DFT results

formula	symmetry	case	method	remark	ionization potential [eV]
(11-20)-oriented rhombohedral sodium niobate surface	R3c, no. 161	5.5 Å thin film	PBE	-	5.79
InGaSeTe	P3m1, no. 156	atomically thin sheet, 2 ML	PBE+D3	doubtful	5.19
(1 0 0)-oriented Sc2Se2Te surface	I-4m2, no. 119	4.1 Å thin film	PBE	-	5.60
(1 0 0)-oriented In2GaAs3 surface	I-4m2, no. 119	4.2 Å thin film	HSE03	-	5.34
(0 1 0)-oriented orthorhombic magnesium silicon nitride surface	-	6.5 Å thin film	LAK	-	5.65
(11-20)-oriented ScInN2 surface	P3m1, no. 156	5.3 Å thin film	PBEsol	-	4.48
rutile HfO2	P42/mnm	(001) surface, 8.0 Å film	PBEsol	-	5.23
(10-10)-oriented Mg2CdO3 surface	P-3m1, no. 164	5.4 Å thin film	r2SCAN	-	2.68
(0 0 1)-oriented tetragonal γ-lithium aluminate surface	-	9.4 Å thin film	revPBE+D3(BJ)	-	6.23
MoTe4Br	P-1	sheet, 1 layer	LDA	-	5.38
(0 1 0)-oriented m-zirconia surface	-	5.2 Å thin film	PBE	-	3.87
(0 1 0)-oriented Ga5As4Sb surface	Cm, no. 8	8.2 Å thin film	HSE06@PBE	-	5.21
MgGeN2 (magnesium germanium nitride)	P3m1, no. 156	(11-20) surface plane, 4.8 Å thin film	HSE06@PBE	-	6.09
InGa2As2Sb	P3m1	(11-20) surface, 8.4 Å film	LDA	-	4.86
SrTiNi2Sb2	R3m	(11-20) surface, 6.5 Å film	PBE	-	3.81
(0 1 0)-oriented MgCd2HgSe4 surface	Cm, no. 8	4.3 Å thin film	AM05	-	5.86